DFT results

Crystal, Symmetry, Theory, Result
ScAlP₂, "P3m1, trigonal", PET-OMat-S (machine-learned potential), Hill shear modulus 15.00 GPa; Hill-averaged Young's modulus 41.89 GPa; C11 91.54 GPa; C12 48.14 GPa; C13 55.88 GPa; C33 104.6 GPa
Fe₂IrPt₃Ni₂, "Pmmm, orthorhombic", PET-OMat-S (machine-learned potential), formation energy -0.2 eV/atom